Calculated properties

gas-phase reaction Zn(C2H5)I → ZnHI + C2H4 by RPBE//PBE0-D3(BJ) (remark: the same calculation in ωB97M-V missed its lab check on main-group barriers) => single-step activation enthalpy at 298 K 203.7 kJ mol⁻¹
vapor-phase ligand metathesis of Si(CH3)4 with Zn(C2H5)2 giving Si(CH2CH3)(CH3)3 and Zn(C2H5)(CH3) by PW6B95-D3(BJ)//ωB97X-D3(BJ) (remark: not checked against measurements) => H(TS) − H(separated reactants) at 298 K on the singlet (S = 0) surface 200.2 kJ mol⁻¹
gas-phase reaction La(OEt)3 + H2O → La(OH)(OEt)2 + EtOH by ωB97M(2)//PBE0-D3(BJ) (remark: not checked against measurements; the saddle lies below the separated products; the reactants first form a complex; the barrier from the reactants' complex may be much higher) => one-step barrier height in enthalpy at 298 K with respect to the free reactants -64.0 kJ mol⁻¹
gas-phase reaction WF6 + H2O → WF5(OH) + HF by r2SCAN-D4//PBE0-D3(BJ) (remark: not checked against measurements; the barrier from the reactants' complex may be much higher) => one-step barrier height in enthalpy at 298 K with respect to the free reactants 59.4 kJ mol⁻¹
the gas-phase reaction Sr(OtBu)2 → Sr(OH)(OtBu) + Me2C=CH2 by ωB97M-V//PBE0-D3(BJ) (remark: not checked against measurements) => single-step enthalpy barrier at 298 K 252.9 kJ mol⁻¹, one-step free-energy barrier, ΔG‡, at T = 298 K and p = 1 bar 255 kJ mol⁻¹, one-step free-energy barrier, ΔG‡, at T = 500 K and p = 1 bar 256 kJ mol⁻¹, one-step free-energy barrier, ΔG‡, at T = 700 K and p = 1 bar 258 kJ mol⁻¹
the gas-phase ligand exchange SiHCl3 + Si2H6 → SiH2Cl2 + SiH3SiH2Cl by PBE0-D3(BJ)//ωB97X-D3(BJ) (remark: not checked against measurements) => H(TS) − H(separated reactants) at 298 K on the singlet (S = 0) surface 164.5 kJ mol⁻¹
the gas-phase silylation HfCl4 + SiHCl3 → Hf(SiCl3)Cl3 + HCl by PBE0-D3(BJ)//ωB97X-D3(BJ) (remark: not checked against measurements; the saddle lies below the separated products) => H(TS) − H(separated reactants) at 298 K on the singlet (S = 0) surface 177.9 kJ mol⁻¹
the gas-phase protolysis SiHCl3 + CH3OH → SiCl3OCH3 + H2 by r2SCAN-D4//ωB97X-D3(BJ) (remark: the same calculation in ωB97M-V missed its lab check on activation energies) => H(TS) − H(separated reactants) at 298 K on the singlet (S = 0) surface 100.6 kJ mol⁻¹